Calculated properties

Task: estimate the DFT-r2SCAN result for Li2MgSi (space group P-43m).
Answer: shear modulus 43 GPa and modulus of elasticity 98 GPa